First-principles data

aqueous [WOF3(OH)2]²⁻ (octahedral, doublet) was studied in B3LYP-D4/C-PCM with no outer waters, where its length of the shortest W–F bond equals 2.026 angstrom, its W–F bond length (max) equals 2.058 angstrom, its d(W–O_oxo) equals 1.753 angstrom and its bond distance between tungsten and the hydroxyl oxygen equals 1.998 angstrom.